Calculated properties

Within r2SCAN+rVV10, Ag5CuCl8 in I-4 is found to have a magnetization M of 0.12 μB/atom.
Within r2SCAN, Mg5Zr in P-1 is found to have a shortest Mg–Mg bond length of 2.99 Å and a shortest Zr–Zr bond length of 2.99 Å.